Simulation summary

1. MgY<sub>2</sub>Ag in P4/mmm: LDA lowest optical phonon frequency at Γ (imaginary shown as negative) 99.18 cm-1
2. Ti<sub>4</sub>Zr<sub>4</sub>Bi<sub>3</sub>Sb in Amm2: PBEsol density of states N(E) averaged over approximately E<sub>F</sub> ± 0.4 eV 1.014 states/eV per atom, highest zone-center phonon frequency of the computed cell 251.0 cm-1